Computed values

[r2SCAN+rVV10] C₁₀H₂₀O₃S₂ (#2): me* (DOS) = 8.2 m₀, effective density of states in the conduction band at 300 K = 5.9e+20 cm⁻³, spacing of the two lowest CBs = 0.20 eV, hole effective mass mp* = 4.3 m₀, mdh* = 5.1 m₀, NV (300 K) = 2.9e+20 cm⁻³
[r2SCAN+rVV10] Ac₂LaNa₃S₆ (#12): me* (DOS) = 1.5 m₀, effective density of states in the conduction band at 300 K = 4.4e+19 cm⁻³, spacing of the two lowest CBs = 0.37 eV, hole effective mass mp* = 1.9 m₀, mdh* = 6.3 m₀, NV (300 K) = 4e+20 cm⁻³
[r2SCAN+rVV10] LiI (#186): me* (DOS) = 0.35 m₀, effective density of states in the conduction band at 300 K = 5.2e+18 cm⁻³, spacing of the two lowest CBs = 1.07 eV, hole effective mass mp* = 1.9 m₀, mdh* = 3.0 m₀, NV (300 K) = 1.3e+20 cm⁻³
[r2SCAN+rVV10] Bi₂GeS₄ (#166): me* (DOS) = 0.48 m₀, effective density of states in the conduction band at 300 K = 8.4e+18 cm⁻³, spacing of the two lowest CBs = 0.77 eV, hole effective mass mp* = 0.53 m₀, mdh* = 1.7 m₀, NV (300 K) = 5.7e+19 cm⁻³
[r²SCAN] CuPtCsH₆ (#149): me* (DOS) = 1.4 m₀, effective density of states in the conduction band at 300 K = 4.1e+19 cm⁻³, spacing of the two lowest CBs = 2.11 eV, hole effective mass mp* = 0.88 m₀, mdh* = 1.8 m₀, NV (300 K) = 6.2e+19 cm⁻³
[r2SCAN+U+rVV10] Ti2I3Cl3 (Pm): me* (DOS) = 11 m₀, effective density of states in the conduction band at 300 K = 9.5e+20 cm⁻³, ΔE to next CB (same spin) = 0.00 eV, hole effective mass mp* = 3.7 m₀, mdh* = 6.3 m₀, NV (300 K) = 3.9e+20 cm⁻³
[r²SCAN] ZnSeO₃ (#14): me* (DOS) = 1.7 m₀, effective density of states in the conduction band at 300 K = 5.6e+19 cm⁻³, spacing of the two lowest CBs = 0.41 eV, hole effective mass mp* = 2.8 m₀, mdh* = 6.0 m₀, NV (300 K) = 3.7e+20 cm⁻³
[r2SCAN+rVV10] ThRb₂I₅Cl (#107): me* (DOS) = 2.0 m₀, effective density of states in the conduction band at 300 K = 6.8e+19 cm⁻³, spacing of the two lowest CBs = 0.04 eV, hole effective mass mp* = 1.1 m₀, mdh* = 3.5 m₀, NV (300 K) = 1.7e+20 cm⁻³
[r2SCAN+rVV10] HgAgLiBr₄ (#74): me* (DOS) = 0.26 m₀, effective density of states in the conduction band at 300 K = 3.4e+18 cm⁻³, spacing of the two lowest CBs = 0.20 eV, hole effective mass mp* = 2.6 m₀, mdh* = 8.1 m₀, NV (300 K) = 5.8e+20 cm⁻³
[r²SCAN] Cu₂S (#166): me* (DOS) = 0.54 m₀, effective density of states in the conduction band at 300 K = 9.9e+18 cm⁻³, spacing of the two lowest CBs = 0.00 eV, hole effective mass mp* = 0.82 m₀, mdh* = 5.2 m₀, NV (300 K) = 2.9e+20 cm⁻³ [measured: Cu2S (α, orthorhombic): hole mass = 1.8 m_e]
[r2SCAN+rVV10] C₁₄H₁₂O₄S (#9): me* (DOS) = 9.9 m₀, effective density of states in the conduction band at 300 K = 7.8e+20 cm⁻³, spacing of the two lowest CBs = 0.01 eV, hole effective mass mp* = 11 m₀, mdh* = 10 m₀, NV (300 K) = 8e+20 cm⁻³
[r²SCAN] CsGeB₃O₇ (#33): me* (DOS) = 0.58 m₀, effective density of states in the conduction band at 300 K = 1.1e+19 cm⁻³, spacing of the two lowest CBs = 0.82 eV, hole effective mass mp* = 9.0 m₀, mdh* = 6.3 m₀, NV (300 K) = 4e+20 cm⁻³